Task: estimate the r²SCAN result for As3ScZn3(20-21) in No. 186 (remark: may be polar).
Answer: surface energy 0.62 J/m²

Task: estimate the r2SCAN+rVV10 result for Ag2MgSnS4 in I-4.
Answer: shear modulus 13 GPa and Young's modulus 37 GPa

Task: estimate the DD-RSH-CAM result for geikielite (MgTiO3) in R-3.
Answer: theoretical band gap 6.77 eV
In the lab, it shows a band gap of 3.7 eV (298 K).

Task: estimate the r2SCAN+rVV10 result for Bi4Li5S9 in No. 139.
Answer: density 5.15 g/cm³, energy above competing phases 61 meV/atom, cohesive energy 3.39 eV/atom and states at Fermi level 0.34 per eV per atom

Q: What does r²SCAN give for ThNiGe2 in Cmcm?
A: The shear modulus is 63 GPa and the Young's modulus is 162 GPa.

Q: What does r2SCAN+rVV10 give for HgS8Sn7 in No. 26?
A: The volume is 24.9 Å³ per atom.

Q: What does r²SCAN give for AcInO3 in R3c?
A: The density is 8.82 g/cm³, the energy above competing phases is 21 meV/atom and the cohesive energy is 5.66 eV/atom.

Task: estimate the r²SCAN result for Cs3InO3(001) in No. 64 (remark: on (001), with the saddle 0.10 eV below the gas).
Answer: barrier to splitting gaseous H2 in r2SCAN 0 eV

Q: What does r²SCAN give for Al8Ir5Os2 in No. 65?
A: The volume is 13.4 Å³ per atom.

Q: What does r²SCAN give for N4Sc3Ta in No. 65?
A: The energy of formation is -2.00 eV per atom.

Q: What does r²SCAN give for HgMg24O32Zn7 in No. 123?
A: The energy of formation is -2.55 eV per atom.

Task: estimate the r²SCAN result for CCdTa2 in No. 164.
Answer: net moment 0.00 μB per atom

Task: estimate the r²SCAN result for Cu3La2O2 in No. 164.
Answer: theoretical band gap 0.00 eV

Q: What does r²SCAN give for thulium oxyorthosilicate (Tm2SiO5) in No. 2 (remark: 4f moments left out)?
A: The net moment is 0.00 μB per atom.

Task: estimate the r2SCAN+rVV10 result for CaSi6Te18Y5 in No. 1.
Answer: shear modulus 13 GPa and Young's modulus 32 GPa

Task: estimate the r²SCAN result for Sc5Hf3Hg3B12Bi in P3m1.
Answer: density 8.77 g/cm³, energy above competing phases 99 meV/atom, cohesive energy 5.65 eV/atom and states at Fermi level 0.27 per eV per atom

Task: estimate the r²SCAN result for BF7Sn2 in No. 62.
Answer: energy of formation -2.71 eV per atom

Q: What does r²SCAN give for GeMg2N4Si in No. 7?
A: The energy of formation is -1.05 eV per atom.

Task: estimate the r²SCAN result for AgBa7Ca8O16 in No. 6.
Answer: shear modulus 36 GPa and Young's modulus 94 GPa

Q: What does r²SCAN give for BiO3Y in No. 148?
A: The static permittivity is 12.6.

Q: What does RPBE give for Cd2Pd5Y in No. 139 (face: (0 0 1)) (remark: on (001))?
A: The potential of zero charge in RPBE is -0.90 V and the double layer's capacitance in RPBE is 20.1 μF/cm².

Q: What does r²SCAN give for the (100) surface of Ir7PtBe2Ga6 in P4mm?
A: The surface energy is 1.52 J/m².

Q: What does r²SCAN give for Ga2MgN4Si in No. 31?
A: The net moment is 0.00 μB per atom.

Q: What does HSE06 give for Al2As4Mg3 in No. 164?
A: The theoretical band gap is 0.32 eV.